Simulation summary

Q: What does PET-OMat-S (machine-learned potential) give for orthorhombic PdIr (space group Fddd, #70)?
A: The Hill-averaged shear modulus G_H is 100.8 GPa, the E_VRH is 267.1 GPa, the single-crystal elastic constant C11 is 351.1 GPa, the single-crystal elastic constant C12 is 206.4 GPa, the single-crystal elastic constant C13 is 201.1 GPa and the single-crystal elastic constant C33 is 372.2 GPa.